At the rev-vdW-DF2 level, the band of the skeletal bend at Hf bonded to three Cl and two O (mixed with the torsion of OH bonded to Si; Hf-O stretch of OH bonded to two Hf; one mode per cell) at the reacting site after the step Hf-O-H* + HfCl4 → Hf-O-HfCl3* + HCl (earlier: HfCl4 binds at O-H and loses Cl as HCl, then H2O replaces the grafted group's Cl with OH, releasing HCl (three times)) on α-cristobalite SiO2(101) with a single-silanol density of 4.9 nm⁻² (1.6 nm² cell) (remark: not checked against measurements; the product may have lower forms) shows an infrared intensity (per cell, field normal to the surface) of 0.8 km/mol.

According to r2SCAN+rVV10, a C atom (bonded to 2 H, C and S) of intact adsorbed EtSH on hydroxylated m-HfO2(-111) slab with 2.3 singly coordinated and 2.3 bridge-bonded OH groups per nm² of surface (coverage 0.76 per nm²) has a bond length C-H of 1.09 Å, a bond length C-C of 1.52 Å, a bond length C-S of 1.83 Å and a height above the adsorbate-free surface's top heavy atom of 1.6 Å.

At the CCSD(T)//ωB97X-D3(BJ) level, the gas-phase dissociative electron attachment e⁻ + nPr → C2H4 + CH3⁻ (parent molecule: propyl radical) (remark: not checked against measurements) shows a thermochemical threshold energy at 0 K of 0.89 eV.

At the transition-state theory with Eckart tunneling on PBE0-D3(BJ)//ωB97X-D3(BJ) level, the gas-phase reaction SiCl(CH3)3 + Si(OH)(NH2)3 → Si(CH3)3(OSi(NH2)3) + HCl (second reactant: a molecular model of a silanol on nitride; surface modeled: silicon nitride) (remark: not checked against measurements) shows a log10 of the rate constant in cm³ molecule⁻¹ s⁻¹ (100 °C, high-pressure limit) of -28.7, a log10 of the rate constant in cm³ molecule⁻¹ s⁻¹ (200 °C, high-pressure limit) of -26.0, a log10 of the rate constant in cm³ molecule⁻¹ s⁻¹ (300 °C, high-pressure limit) of -24.2 and a log10 of the rate constant in cm³ molecule⁻¹ s⁻¹ (400 °C, high-pressure limit) of -23.0.

At the ωB97M-V/SMD//B3LYP-D4 level, the cleavage of the Ge–O bond in Ge(OH)3-OH by aqueous HCl (3 further explicit waters, etchant at 1 mol/L, its parts already together, associative path) (remark: this method missed its lab check) shows an electronic energy of the reactant complex relative to the separated reactants of -50.3 kJ/mol, an electronic energy of the first transition state relative to the separated reactants (Ge-Cl forms) of -40.8 kJ/mol, an electronic energy of the first intermediate relative to the separated reactants (adduct) of -45.3 kJ/mol, an electronic energy of the second transition state relative to the separated reactants (H transfer) of -43.8 kJ/mol, an electronic energy of the second intermediate relative to the separated reactants (adduct) of -51.9 kJ/mol and an electronic energy of the third transition state relative to the separated reactants (Ge-O breaks) of -35.5 kJ/mol.

According to detailed balance with unit sticking on r2SCAN+rVV10//rev-vdW-DF2, SiH2Cl2 on the Ni/Si-terminated NiSi(010) surface (b < a < c setting) (remark: the same calculation in rev-vdW-DF2 missed its lab check on binding energies) has a log10 of the desorption rate constant in s⁻¹ (200 °C) of 5.1, a log10 of the desorption rate constant in s⁻¹ (300 °C) of 7.1 and a log10 of the desorption rate constant in s⁻¹ (400 °C) of 8.5.

According to HSE06, the Zn(Al)–V(Al) pair in alpha-Al2O3 (in the lowest form on its migration path) (remark: the pair may not be bound; a rival form or path lies close; not checked against measurements) has a relaxation volume (charge -4, Fermi level at the valence band top) of 13.7 Å³ and a relaxation volume (charge -4, Fermi level at the conduction band bottom) of -19.1 Å³.

At the LAK on r2SCAN geometries level, a Ga atom (bonded to 5 O at 1.93 to 1.96 Å) in amorphous In-Ga-Zn-O (In:Ga:Zn = 2:2:1) (defect-free, quenched sample 8) (remark: such values missed their lab check; a learned potential made the glass) shows a quadrupole coupling C_Q of ⁷¹Ga of 20.8 MHz.

At the r2SCAN level, vacancy-mediated copper diffusion in V2AlC [#194] (on Al's site, paired with a vacancy of Al) (remark: not checked against measurements; activation energies built on it missed their lab check) shows a migration barrier (within the (001) plane) of 0.88 eV and a top of the highest hop in which the guest moves (above the lowest guest-vacancy pair) of 0.82 eV.

According to RPBE, FeB-type HfSi (remark: not checked against measurements) has a ballistic conductance per area (across the (001) plane) of 0.220 ×10¹⁵ S/m², a ballistic conductance per area (across the (100) plane) of 0.233 ×10¹⁵ S/m², a ballistic conductance per area (across the (010) plane) of 0.249 ×10¹⁵ S/m², a ballistic conductance per area (across the (110) plane) of 0.242 ×10¹⁵ S/m², a ballistic conductance per area (across the (101) plane) of 0.230 ×10¹⁵ S/m² and a ballistic conductance per area (across the (011) plane) of 0.244 ×10¹⁵ S/m².

At the harmonic transition-state theory on rev-vdW-DF2 level, the reaction CH2* → CH* + H* on Ni-terminated δ-Ni2Si(100) (axes b < a < c) (remark: this method missed its lab check on barriers) shows a log10 of the forward rate constant in s⁻¹ (200 °C) of 5.1, a log10 of the forward rate constant in s⁻¹ (300 °C) of 6.5, a log10 of the forward rate constant in s⁻¹ (400 °C) of 7.5 and a log10 of the backward rate constant in s⁻¹ (300 °C, per site at unit coverages) of 8.1.

At the r2SCAN level, an O vacancy in amorphous In-Ga-Zn oxide (In:Ga:Zn = 5:1:6) (remark: a learned potential made the glass; probably too shallow; leaves out levels buried in the valence band; some of its traps are shallow in r2SCAN, and may ionise in a larger cell) shows a standard deviation over sites of the filled Kohn-Sham defect level (charge 0) of 0.29 eV.